r2SCAN run on amorphous phase of InGaZnO₄ (3 K/ps quench), In atom (bonded to 4 O; 2.58 Å from the defect) at interstitial H (charge -1; as a hydroxyl; nearest metals Ga at 2.5 Å, Zn at 2.5 Å, In at 2.6 Å, In at 2.6 Å and Zn at 3.3 Å) (remark: not checked against measurements; a learned potential made the glass; it may ionize in a larger cell; metals trap two of the electrons, and in HSE06 such forms are almost never as stable as charge +1; without the cell's charged background, about 0.2 eV higher per unit of positive charge; with the core hole its sign may differ) finished: initial-state contribution to the In 1s binding energy shift from the average over In atoms in the defect-free film = -0.26 eV, initial-state In 1s core-level shift (CLS) from the same atom's binding energy in the pristine structure = -0.20 eV